DFT results

[DFT (r2SCAN)] Zr3Zn3N in Fd-3m, No. 227: highest mode slope = 5.5 cm-1/GPa, highest mode Gruneisen parameter = 1.43, least Gruneisen parameter of modes from 50 cm-1 = 1.0, bulk modulus = 139 GPa